First-principles data

Crystal; Symmetry; Case; Theory; Remark; Result
monoclinic GaIn3P3As; Cm; +2.4% biaxial strain in the (001) plane, other dimensions held; SOGGA; doubtful: the gap is so narrow that the bands may be crossed or inverted; calculated smallest direct gap 0.088 eV
monoclinic Mo2ZrS8; C2/m; -; HSE06+D3(BJ); -; average volume per atom 21.3 Å³ per atom
orthorhombic WHf2N; Immm; -; HSE; -; average volume per atom 16.0 Å³ per atom
tetragonal SnCu2Au2Sb; I4mm; -; SOGGA11; -; average volume per atom 18.8 Å³ per atom